Simulation summary

According to B3PW91, cubic potassium hexafluorotitanate [No. 225] has a calculated band gap of 7.5 eV.
According to r2SCAN meta-GGA, rhombohedral In2Al2P3As [No. 160] (uniaxial strain ∥ [0001]: +1%) has a static dielectric constant of 11.